* L12 PtCu3: PET-OMat-S (machine-learned potential) (remark: without LO-TO splitting) ω_max(Γ) 225 cm-1
* Nb5C4N (R-3m, no. 166), under an applied pressure of 10 GPa: DFT-HSE06 calculated band gap 0.00 eV
* MoSn4C5 (P3m1, no. 156): BEEF-vdW E_f 0.80 eV/atom
* Zr2GeAs3 (P-4m2): DFT-r2SCAN E_f -0.91 eV/atom
* Ti3Si3CN5 (P3m1, no. 156): DFT-HSE06 (remark: doubtful: it includes the strain energy of another functional's geometry) E_f -0.93 eV/atom
* lutetium chloride (LuCl3) (P63/m, no. 176): r2SCAN+D3(BJ) calculated density 4.834 g/cm^3, average nearest-neighbour interatomic distance 2.654 Å, a 7.802 Å, c 3.666 Å, Cl-site bond length averaged over the 2 nearest neighbours 2.654 Å [lab value: LuCl3 (C2/m): density 3.98 g/cm³ (given as specific gravity)]
* Cd3HgS4 (Amm2, no. 38): DFT-r2SCAN volume per atom 25.6 Å³/atom
* CO2 (P42/mnm): PBEsol+D3(BJ) (remark: doubtful) hole eff. mass (directional harmonic avg.) 4.307 m0
* Ge2SSe (Pmn21, no. 31): r2SCAN+rVV10 volume per atom 22.3 Å³/atom
* C11H24Cl6Ga2Te2 (P-1, no. 2), under an applied pressure of 1 GPa: rVV10 (remark: doubtful) effective mass of electrons 2.12 m0
* Ru6Ge2Si (P-62m, no. 189): PET-OMat-S (machine-learned potential) E_f -0.09 eV/atom
* CoPt3Fe4 (C2/m, no. 12): DFT-r2SCAN E_f -0.14 eV/atom
* Sc4Zr2Al2SiC (I4/mmm, no. 139), uniaxial [100] strain of -3.6%: PET-OMat-S (machine-learned potential) volume per atom 20.7 Å³/atom
* Na2MnSiSe4 (P-4): DFT-r2SCAN (remark: doubtful: it relaxed to a cell whose proportions differ from the given one's by over 8%) E_f -0.98 eV/atom
* Co3NiAl2 (Cm, no. 8): DFT-HSE06 calculated band gap 0.00 eV
* TaTi2 (Fd-3m, no. 227), lattice fixed to that of TaV2: DFT-PBEsol average nearest-neighbour interatomic distance 2.637 Å, Ti-site bond length averaged over the 6 nearest neighbours 2.493 Å
* Zr5FeZn4 (P4/mmm, no. 123): DFT-HSE06 electronic DOS in a window of about ±0.2 eV centered on the Fermi energy 0.308 states/eV per atom, spin polarization near the Fermi level 5.13 %, largest local magnetic moment (spin contribution) 2.097 Bohr magnetons
* ScPd2Pb (Fm-3m, no. 225): DFT-PBEsol reflectivity at 589 nm 43.22 %, index of refraction at 589 nm 2.163, 589 nm extinction coefficient 2.288, index of refraction at 193 nm 1.271, 193 nm extinction coefficient 2.386
* Pb2Zn3STe4 (R3m, no. 160), lattice fixed to that of Cd2Zn3STe4: DFT-r2SCAN average nearest-neighbour interatomic distance 2.577 Å, Pb-site bond length averaged over the 4 nearest neighbours 2.981 Å
* Ti4CoHg3 (P4/mmm): PET-OMat-S (machine-learned potential) (remark: doubtful: it relaxed to a cell whose proportions differ from the given one's by over 8%) lowest Γ-point phonon frequency excluding acoustic modes (imaginary reported as negative) 33.45 cm-1
* Hf2InN (R-3m, no. 166): MS1 (remark: doubtful: it includes the strain energy of another functional's geometry) E_f -1.03 eV/atom
* Co3Au3Sn2 (Pm, no. 6): DFT-PBEsol net spin moment 0.00 μB per atom
* C6H8Cl6Cu2N4 (P-1, no. 2): r2SCAN+D3(BJ) (remark: not the ground state) largest local magnetic moment (spin contribution) 0.579 Bohr magnetons
* Fe3Pt12Al (P4/mmm, no. 123), +0.75% (001) biaxial strain: DFT-PBEsol net spin moment 0.29 μB per atom